{"compound": "ordered Ba₀.₅Sr₀.₅Te", "space_group": "R3m", "method": "r²SCAN", "formation energy per atom [eV/atom]": -2.01}